First-principles data

adsorbate-free Co (0001) facet, surface Co atom (bonded to 9 Co, and to Mo of the adsorbate; 0.1 Å below the adsorbate-free surface's top heavy atom) beside reacted MoOCl4 (split into Cl2MoO (on Co) and 2 × Cl (on Co)), surface concentration Γ = 1.19 nm⁻² by RPBE ΔSCF on r2SCAN+rVV10 geometries (remark: its lab check passed, but had no case like this; other products may be lower; about the mean of a spin-split line) => Co 2p3/2 core-level shift with respect to the substrate line 0.33 eV